First-principles data

| Formula | System | Method | Isotropic ¹⁷O hyperfine coupling a [MHz] | Axial ¹⁷O hyperfine coupling b (A∥ = a + 2b) [MHz] | Quadrupole coupling eQVzz/h of ¹⁷O [MHz] | Net spin on the atom (in its Voronoi cell) [electrons] |
|---|---|---|---|---|---|---|
| α-quartz silica | Ir-on-Si substitution, charge +2, spin 1/2, about C2 symmetry, nucleus: O with 1 Si at 1.74 Å and 1 Ir at 1.80 Å, 1.8 Å from the atom with the most spin, mean of 2 alike | DD-PBE0 on HSE06 geometries | -15.5 | -28.0 | -9.61 | 0.115 |